Computed values

With r2SCAN + transition-state theory with a kT/h prefactor, we obtain for a near-interface Ge dangling bond backed by three Ge, SiO2 on Ge(001) (1.1 Å into the Ge from interface 2, total charge 0, reaction: Ge• + H2O → Ge-OH + H) (remark: one path at one site in one model; the released atom ends up bonded, not free; a higher saddle may be missing; not checked against measurements) a log10 of the zero-point-corrected forward rate per second (at 125 °C) of -7.0, a log10 of the zero-point-corrected forward rate per second (at 400 °C) of 1.4, a log10 of the zero-point-corrected reverse rate per second (at 125 °C) of 4.9 and a log10 of the zero-point-corrected reverse rate per second (at 400 °C) of 8.4.
Calculations on N(i)-Mn(Ga) in GaN (charge -1, spin 2, about Cs symmetry, nucleus: Ga with 4 N at 1.85 to 1.94 Å, 3.36 Å from the atom with the most spin, mean of 2 alike) with HSE06 yield a quadrupole coupling eQVzz/h of ⁶⁹Ga of -15.9 MHz, a field-gradient asymmetry η of 0.42, a net spin on the atom (in its Voronoi cell) of 0.002 electrons, a net s spin on the atom (in its PAW sphere) of 0.003 electrons, a net p spin on the atom (in its PAW sphere) of 0.003 electrons and a net d spin on the atom (in its PAW sphere) of -0.002 electrons.
Calculations on the reaction Cu(Me-amd)* → Cu* + Me-amd* on Al-terminated θ-CuAl2(001) precovered with 6.8 CH3 per nm² (1.46 nm² cell, Me-amd: N,N'-dimethylacetamidinate) with harmonic transition-state theory on RPBE//rev-vdW-DF2 (remark: the surface itself rearranges; the layer rearranges into a higher form than its reference, and a lower one may exist; the saddle has no imaginary mode on a rigid slab; may be too fast, as any rise to the separated fragments isn't counted) yield a log10 of the forward rate constant in s⁻¹ (200 °C) of 6.0, a log10 of the forward rate constant in s⁻¹ (300 °C) of 7.0 and a log10 of the forward rate constant in s⁻¹ (400 °C) of 7.8.
Calculations on an O atom (in C9H21O3Ti; bonded to C and Ti; accepting an H bond from N; one of 3 alike) of the adsorbed product of the step N-H* + Ti(OiPr)4 → N-Ti(OiPr)3* + iPrOH on NH/TiN(111) (1 ML, bulk-continuation N sites) (1.08 nm⁻² coverage) with RPBE ΔSCF on r2SCAN+rVV10 geometries (remark: its lab check passed, but had no case like this; an idealized termination; the product may have lower forms; the hole is probably overscreened in this small cell) yield a core-level O 1s binding energy (from the Fermi level, calibrated to one measured line) of 531.93 eV.
Calculations on V(O)-Ge(Zr) in baddeleyite (ZrO2) (S = 1/2 center of charge -1 and roughly C1 symmetry, on the O site coordinated by 3 Zr at 2.09 Å on average) with PBEsol on HSE06 geometries yield a net spin on all the Ge atoms of 0.41 electrons, a net spin on all the O atoms of 0.29 electrons and a net spin on all the Zr atoms of 0.31 electrons.
With PBE0-D3(BJ) on r2SCAN+rVV10 geometries, we obtain for one H2 molecule in Y2Si2O7 (amorphous) (lowest-energy site in one cell, centered 2.5 Å from the nearest atom of the pristine glass, shortest contact H–O 2.17 Å) (remark: not checked against measurements; a learned potential made the glass) a solution energy (from the free gas, negative if bound) of -0.22 eV.
Calculations on an In atom (bonded to 6 O; 3.26 Å from the defect) at interstitial H (charge +1; as a hydroxyl; nearest metals Ga at 2.4 Å, Ga at 2.5 Å, In at 2.6 Å, Ga at 2.9 Å and In at 3.3 Å) in amorphous oxide of In and Ga in the atomic ratio 1:2 with LAK on r2SCAN geometries (remark: such values missed their lab check, which had only other elements; a learned potential made the glass; includes a lasting rearrangement of the glass) yield a quadrupole coupling C_Q of ¹¹⁵In of 157 MHz.
Calculations on V(La)-Si(La) in A-type La2O3 (charge -1, spin 1/2, about C1 symmetry, nucleus: La with 7 O at 2.36 to 2.88 Å, 4.56 Å from the atom with the most spin) with HSE06 (remark: this charge is never the stable one) yield a net spin on the atom (in its Voronoi cell) of 0.004 electrons, a net s spin on the atom (in its PAW sphere) of 0.001 electrons, a net p spin on the atom (in its PAW sphere) of 0.002 electrons and a net d spin on the atom (in its PAW sphere) of 0.001 electrons.